DFT results

formula & space group & system & measured & theory & computed smallest valence-to-conduction band gap at the same k-point [eV] \\
\hline
CdHgS2 & C2 & +2.4% biaxial strain in the (010) plane & - & TASK & 1.812 \\
RbBeCl$_3$ & Cmc2$_1$ & +1.6% strain applied along the [001] axis & - & HISS & 7.470 \\
Ca$_3$PBr$_3$ & Pm$\bar{3}$m & -1% strain applied along the [001] axis & - & PBEsol & 1.472 \\
brownmillerite-type Sr$_2$In$_2$O$_5$ & - & +1.6% strain applied along the [100] axis & - & LDA & 0.877 \\
Ag$_2$HgSnS$_4$ & I$\bar{4}$2m & +1% strain along [001], no Poisson relaxation & unstrained Ag2HgSnS4 (wurtzite-stannite, Pmn21): band gap 1.32 eV & r2SCAN+SOC & 0.269 \\
beta-Si3N4 & P63/m & at 3 GPa & Si3N4 (γ, spinel, Fd-3m) at ambient pressure: band gap 5.05 eV & DD-RSH-CAM & 7.294 \\
LuAlCO & R$\bar{3}$m & lattice fixed to that of ScAlCO & - & r²SCAN & 1.534 \\
TlMgInI2Br4 & C2 & - & - & DD-r2SCANH & 4.132 \\
NaBeSb & P6$_3$/mmc & - & - & HSE06 & 2.115 \\
RbKS$_5$ & Cm & - & - & HSE06 & 2.638 \\
RaSrBiAsO$_6$ & R3 & lattice fixed to that of BaSrBiAsO$_6$ & - & SCAN & 2.922 \\
SnGeSi$_4$ & P3m1 & - & - & HSE06 & 0.910 \\